Crystal & Case & Method & Hirshfeld charge on the Ir in the product [e] \\
\hline
gas-phase oxidative addition Ir(C2H4)(acac) + CH4 -> IrH(C2H4)(acac)(CH3) (acac = acetylacetonate) & acac: acetylacetonate & ωB97X-D3(BJ) & 0.27 \\